formula & space group & system & functional & remark & orientationally averaged effective hole mass (harmonic average) [m_0] \\
\hline
AlGaO$_3$ & R3c & - & LDA & - & 1.458 \\
NaLaZr$_2$O$_6$ & P4/mmm & - & LAK & doubtful & 1.488 \\
Y2HfTiO7 & Cm & at 10 GPa & r2SCAN & doubtful & 3.719 \\
ZrP$_2$S$_6$ & Fdd2 & -1.2% biaxial strain in the (100) plane & PBE & - & 1.532 \\